DFT results

When neutral V_Mn (site 2 of 2) in monoclinic Bi2MnSr in C2, #5 (periodic cell with 32 atoms) is calculated with r²SCAN (remark: doubtful: the moment doesn't fit the electron count, so bands are partly filled on this k-mesh), the net spin magnetization integrated over the cell is 3.522 μ_B and the maximum site-projected spin moment is 4.072 μ_B. When a (100) slab of tetragonal SnNbTa in I4mm, #107 (8.8 Å thick) is calculated with LDA, the work function Φ is 4.19 eV.